Calculated properties

compound; symmetry; system; theory; remark; result
CdZn4S4Se; R3m; -; mBJ; -; hole effective mass mh* harmonically averaged over directions 0.561 mₑ
HgCl; I4/mmm; -1% biaxial strain in the (100) plane; r²SCAN; doubtful; hole effective mass mh* harmonically averaged over directions 1.151 mₑ
In3BN4; Pm; -; revPBE; doubtful: the gap is so narrow that the bands may be inverted; hole effective mass mh* harmonically averaged over directions 0.114 mₑ
LaTaO4; P-4m2; on the lattice of LuTaO4; r²SCAN; -; hole effective mass mh* harmonically averaged over directions 1.081 mₑ
InGaO3; R-3; (0001)-plane biaxial strain: +0.8%; PBE+D3(BJ); -; hole effective mass mh* harmonically averaged over directions 2.246 mₑ
Ga3AlP4; Amm2; (001)-plane biaxial strain: +2%; PW91; -; "hole effective mass mh* harmonically averaged over directions 0.212 mₑ; E(ε) − E(0) 6.781 meV atom⁻¹; direction-averaged in-plane stress σip (positive for tension) 2.493 GPa"
Ge2Sc2Te5; Cm; -; r²SCAN; -; hole effective mass mh* harmonically averaged over directions 0.260 mₑ
In8TeSSe6; Cm; (100)-plane biaxial strain: +0.8%; r²SCAN; -; hole effective mass mh* harmonically averaged over directions 0.213 mₑ
B1 NaH; -; uniaxially strained by +1.2% along [001]; PBE+D3(BJ); doubtful; hole effective mass mh* harmonically averaged over directions 1.480 mₑ
In2SeS; P-3m1; -; GLLB-SC; -; hole effective mass mh* harmonically averaged over directions 0.276 mₑ
HfZrGe2O8; Cmm2; -; GGA-PBE; -; hole effective mass mh* harmonically averaged over directions 2.014 mₑ
BaSrZrTiO6; Pmm2; -; LDA; doubtful; hole effective mass mh* harmonically averaged over directions 1.248 mₑ
wurtzite AlN; P63mc; -3% uniaxial strain along [11-20]; GGA-PBE; -; "hole effective mass mh* harmonically averaged over directions 0.821 mₑ; E(ε) − E(0) 10.20 meV atom⁻¹; σ (uniaxial, tension positive) -10.33 GPa"
K3Br2I; I4/mmm; -; GGA-PBEsol; -; hole effective mass mh* harmonically averaged over directions 1.148 mₑ
Sr2BiNbO6; P4/mmm; -; LAK; -; hole effective mass mh* harmonically averaged over directions 0.210 mₑ
VCoSi; F-43m; -3% biaxial strain in the (001) plane; GGA-PBEsol; -; "hole effective mass mh* harmonically averaged over directions 0.622 mₑ; E(ε) − E(0) 28.69 meV atom⁻¹; direction-averaged in-plane stress σip (positive for tension) -12.18 GPa"
ScIn2N3; P3m1; -; PW91; doubtful; hole effective mass mh* harmonically averaged over directions 0.727 mₑ
W2Mo2S7Se; P3m1; (0001)-plane biaxial strain: -0.5%; GFN1-xTB (tight binding); -; "hole effective mass mh* harmonically averaged over directions 0.820 mₑ; E(ε) − E(0) 0.569 meV atom⁻¹; direction-averaged in-plane stress σip (positive for tension) -1.055 GPa"
ScAlO3; P4/mbm; -; PW91; -; "hole effective mass mh* harmonically averaged over directions 0.694 mₑ; energy relative to the R-3c phase 135.9 meV atom⁻¹"
Ba2CaWO6; I4/m; (110)-plane biaxial strain: -1.2%; GGA-PBEsol; doubtful; hole effective mass mh* harmonically averaged over directions 3.288 mₑ
Ge2SeTe; -; sheet, +2% biaxial strain in its plane; r2SCAN+rVV10; -; "hole effective mass mh* harmonically averaged over directions 0.220 mₑ; E(ε) − E(0) 5.738 meV atom⁻¹; average in-plane stress (tensile positive) 2.142 N/m"
CdZnSSe; Pmm2; P = 1.5 GPa; GGA-PBE; -; hole effective mass mh* harmonically averaged over directions 0.267 mₑ
Sn2AlTaO6; P4/mmm; -; GGA-PBE; -; hole effective mass mh* harmonically averaged over directions 0.373 mₑ
MgZn3O4; Amm2; +2% uniaxial strain along [100], other dimensions held; GGA-PBEsol; -; "hole effective mass mh* harmonically averaged over directions 0.654 mₑ; E(ε) − E(0) 3.292 meV atom⁻¹; σ (uniaxial, tension positive) 4.443 GPa"
Sc4InN5; I4/m; -; LAK; -; hole effective mass mh* harmonically averaged over directions 0.474 mₑ
Si7Ge; P-43m; -; GGA-PBE; -; hole effective mass mh* harmonically averaged over directions 0.203 mₑ
ZnTa2O6; P4_2/mnm; -; GGA-PBE; -; hole effective mass mh* harmonically averaged over directions 1.795 mₑ
cubic perovskite BaZrO3; -; (001)-plane biaxial strain: -1.5%; r²SCAN; doubtful; hole effective mass mh* harmonically averaged over directions 1.237 mₑ
B6N5P; R3; (0001) in-plane biaxial strain of -3.6%, no out-of-plane cell relaxation; GGA-PBE; -; hole effective mass mh* harmonically averaged over directions 0.759 mₑ
Ga4SiO8; C2/m; at 1.5 GPa; mBJ; doubtful; hole effective mass mh* harmonically averaged over directions 5.385 mₑ
SnSiO4; Cmmm; -; PBEsol+U; -; hole effective mass mh* harmonically averaged over directions 1.401 mₑ
SnSi5C6; P3m1; P = 6 GPa; GGA-PBEsol; -; hole effective mass mh* harmonically averaged over directions 0.616 mₑ